Computed values

Q: What does HSE give for a nitrogen–strontium defect pair (N_O–Sr_Hf) in hafnium zirconate (space group Pc, monoclinic) (polar orthorhombic phase, Hf and Zr in alternate (001) planes, charge 0, spin 1/2, on the O site with 2 Hf and 1 Zr at a mean 2.11 Å, about C1 symmetry, nucleus: Sr with 7 O at 2.34 to 2.93 Å and 1 N at 2.70 Å, part of the defect, 2.7 Å from the atom with the most spin) (remark: the isotropic part lacks core polarization)?
A: The strontium-87 hyperfine tensor eigenvalue closest to zero is 0.07 MHz, the intermediate-magnitude principal value of the ⁸⁷Sr hyperfine tensor is 0.92 MHz and the strontium-87 hyperfine tensor eigenvalue with the largest absolute value is 1.14 MHz.

Task: estimate the LAK on r2SCAN geometries result for an O atom (bonded to 1 In and 3 Zn; 1.62 Å from the defect) at interstitial H (charge -1; as a hydroxyl; nearest metals Zn at 2.2 Å, Zn at 2.4 Å, Zn at 2.5 Å, Zn at 2.5 Å and Zn at 2.6 Å) in amorphous InZnO_x (In/Zn = 1/2) (remark: such values missed their lab check; a learned potential made the glass; it may ionize in a larger cell; metals trap two of the electrons, and in HSE06 such forms are almost never as stable as charge +1; includes a lasting rearrangement of the glass).
Answer: ¹⁷O quadrupolar coupling constant C_Q -2.53 MHz